Simulation summary

NiAl (Pm-3m), randomly placed Ru atoms on Ni sites, 11.8 per 100 lattice sites, or 24% of the Ni sites; DFT (PBEsol); typical nearest-neighbour Ru–Ru separation: 2.95 Å; typical distance d(Ru–Ni) to the closest Ni atom: 2.85 Å; typical distance d(Ru–Al) to the closest Al atom: 2.50 Å; typical nearest-neighbour Ni–Ni separation: 2.85 Å; typical distance d(Ni–Al) to the closest Al atom: 2.47 Å; typical nearest-neighbour Al–Al separation: 2.84 Å